First-principles data

compound, symmetry, system, functional, remark, result
Rh2SeSCl2, Cm, -, HSE06, -, computed layer band gap 2.42 eV
wurtzite-derived Mg2SbN3, -, Mg_Sb center, r2SCAN with HSE06 band edges, further charges may be stable, emission width at 300 K (hole capture at charge 0) 0.60 eV